First-principles data

formula & space group & system & functional & remark & result & lab value \\
\hline
MnGeO$_{3}$ ilmenite & - & neutral interstitial O, 40-atom supercell & DFT-PBEsol & - & displacement d$_{max}$ of the most displaced host atom 0.870 angstrom & - \\
L10 FeNi & - & (101) surface, slab thickness = 8.1 Å & RPBE & - & total magnetic moment per atom 1.7 Bohr magnetons per atom & - \\
Zn$_{3}$Mg$_{4}$O$_{7}$ & C2/m, monoclinic & neutral O vacancy (site 4 of 4), 56-atom cell, chemical potentials of the pure elements & PBEsol+D3(BJ) & doubtful: it includes the strain energy of another functional's geometry & ΔE$_{f}$ 5.4 eV & - \\
ordered In$_{0.5}$Ga$_{0.5}$Se & P3m1, trigonal & ultrathin sheet, 4-layer slab & r2SCAN+D3(BJ) & doubtful & conduction band minimum below the vacuum level 5.0 eV & - \\
TiAs$_{2}$ & Pnnm, orthorhombic & (010) surface, slab thickness = 3.3 Å & DFT (LDA) & doubtful: it includes the strain energy of another functional's geometry & surface energy 1.1 J/m^2 & - \\
W$_{2}$TaGe$_{2}$Si$_{4}$ & Cm, monoclinic & (010) surface, slab thickness = 9.2 Å & DFT-r2SCAN & - & N(E) within ~0.2 eV of E$_{F}$ 0.603 states/eV per atom & - \\
ordered GaP$_{0.5}$As$_{0.5}$ & P3m1, trigonal & (11$\bar{2}$0) surface, slab thickness = 7.8 Å & SevenNet-0 (machine-learned potential) & - & surface energy 0.6 J/m^2 & - \\
In$_{2}$Mg$_{5}$ & C2/m, monoclinic & Ga dopant on an In site (site 2 of 2), dopant: Ga, 12.5% & DFT-PBE & - & a-axis length 16.03 angstrom; b-axis length 6.190 angstrom; length of lattice vector c 7.361 angstrom; average nearest-neighbor distance at the 10-coordinate dopant site 2.970 angstrom; volume change per atom -1.447 % & - \\
PtZrSi$_{2}$ & Pmc2$_{1}$, orthorhombic & - & PET-OMat-S (machine-learned potential) & doubtful: it relaxed to a cell whose proportions differ from the given one's by over 8% & mean atomic volume 17 A^3/atom & - \\
AlAs & - & - & B3LYP & - & calculated bandgap 2.8 eV & band gap = 2.13 eV (indirect) \\
In$_{4}$NiAg & I422, tetragonal & - & DFT-PBEsol & - & a-axis length 6.608 angstrom; length of lattice vector c 5.437 angstrom; crystal density 8.754 g/cm3; mean nearest-neighbour (NN) spacing 2.791 angstrom; average distance from Ni to its 10 nearest neighbors 2.806 angstrom & - \\
cubic SrF2 & Fm-3m & (111) surface, 16.6 Å film & DFT-r2SCAN & - & surface energy 0.4 J/m^2 & surface energy = 0.42 J/m² (single crystal, (111) face, cleavage) \\
VScSr$_{2}$O$_{6}$ & I4/m, tetragonal & (100) surface, slab thickness = 11.1 Å & DFT-PBEsol & - & calculated bandgap 1.7 eV & - \\
PbCs$_{2}$GeI$_{6}$ & Pmc2$_{1}$, orthorhombic & - & DFT-PBE & - & m$_{e}$* 0.61 mₑ & - \\
GaIn$_{2}$AlO$_{6}$ & R3, rhombohedral & - & DFT-r2SCAN & - & m$_{e}$* 0.25 mₑ & - \\
chalcopyrite CdGeAs$_{2}$ & - & (110) surface, slab thickness = 8.4 Å & DFT-r2SCAN & - & calculated minimum direct band gap 1.006 eV & bulk CdGeAs2 (I-42d): band gap = 0.53 eV (0 K) \\
SrN$_{2}$ & I4/mmm, tetragonal & - & DFT-PBEsol & - & N(E) within ~0.4 eV of E$_{F}$ 0.517 states/eV per atom & - \\
θ-Al2O3 & C2/m & (100) surface, 5.8 Å film & PW91 & - & ionization potential (IP) 7.2 eV & - \\
TaSeTe & P$\bar{6}$m2, hexagonal & Bi dopant on a Ta site (next to 6 Te), site fraction 1/8 & rev-vdW-DF2 & - & a-axis length 3.556 angstrom; length of lattice vector c 13.66 angstrom; average nearest-neighbor distance at the 6-coordinate dopant site 3.069 angstrom; volume change per atom 2.127 % & - \\
BiBaLi & P$\bar{6}$m2, hexagonal & - & DFT-r2SCAN & doubtful: it includes the strain energy of another functional's geometry & ΔE$_{f}$ -0.9 eV atom⁻¹ & - \\
ordered Sn$_{0.125}$Si$_{0.375}$Ge$_{0.5}$ & P$\bar{4}$3m, cubic & - & PET-OMat-S (machine-learned potential) & - & v$_{t}$ (polycrystal) 3.181 km s⁻¹; Debye temperature from elastic constants 364.6 K & - \\
Ga2SeS & P3m1 & sheet, 2 layers & PBE+D3(BJ) & - & mean nearest-neighbour (NN) spacing 2.409 angstrom; thickness d from the bottommost to the topmost atom 12.47 angstrom; mean interlayer spacing ⟨d⟩ 7.663 angstrom & - \\
wurtzite CdSe & P63mc & (10-10) surface, 14.9 Å film & DFT-PBE & - & calculated minimum direct band gap 1.068 eV & bulk CdSe (hexagonal, P63mc): band gap = 1.74 eV \\
wurtzite AlP & P63mc & (10-10) surface, 6.7 Å film & PBE+D3 & - & ionization potential (IP) 5.8 eV & - \\